According to r²SCAN, Ti6CoBi2 (P-62m) has an electronic density of states at the Fermi level N(EF) of 0.54 per eV per atom.

According to r²SCAN, La3NiRh2In2Sn (Amm2) has a n(La 5d) per atom summed over filled states of 2.2, a normalized first moment of the occupied La 5d projected density of states about EF of -2.27 eV, a n(La 4f) per atom summed over filled states of 0.2, a normalized first moment of the occupied La 4f projected density of states about EF of -1.53 eV, a n(Ni 3d) per atom summed over filled states of 8.9 and a normalized first moment of the occupied Ni 3d projected density of states about EF of -1.62 eV.

According to r²SCAN, Ru2Rh3Pt3 (Immm) has a Fermi-level DOS including spin-orbit effects of 0.98 per eV per atom and a cohesion energy calculated with SO coupling of 5.46 eV atom⁻¹.

According to r2SCAN+rVV10, InBr2F (Immm) has an electron effective mass m* of 0.33 mₑ.